Within B3LYP, triclinic TlCu12Al11Te12S12 (P1, triclinic) is found to have a calculated band-gap energy of 1.93 eV.